Computed values

Calculations on interstitial C in TaN (P-62m) (another low site, C takes a site of N and pushes that atom out, C next to 5 Ta, host N displaced off the lattice sites, 0.02 Å from the nearest ideal N site, displaced host atom 3.7 Å away) with r2SCAN yield a shortest C-Ta distance of 2.07 Å.